Calculated properties

Calculations on the gas-phase dissociative electron attachment e⁻ + allyl → CH2CHCH + H⁻ (parent molecule: allyl radical) with CCSD(T)//ωB97X-D3(BJ) (remark: not checked against measurements) yield a thermochemical threshold energy at 0 K of 3.94 eV.